r2SCAN meta-GGA predicts that In₄Ba₃O₉ [#155] has a V/N of 15.5 Å³ per atom.

MS-B86bl gives TaRuCu4 [F-43m] a V/N of 12.5 Å³ per atom.

PET-OMAD-S (machine-learned potential) predicts that Pb₇Se₃Te₄ [#166] (under uniaxial strain of +1.6% in the [0001] direction) has a V/N of 31.3 Å³ per atom.

DFT (PBEsol) predicts that Sn₃Ge₃Si₂ [#160] has a V/N of 26.2 Å³ per atom.